- Ga4GeSb2Se [#121]: HSE06 computed band-gap energy 0.66 eV
- α-Ti3SiC2(10-10) surface: r2SCAN electron work function 4.01 eV [measured: Ti3SiC2 (P63/mmc): work function = 5.07 eV]